DFT results

formula, space group, theory, theoretical band gap [eV]
NaSbF6, Fm-3m, GLLB-SC, 9.65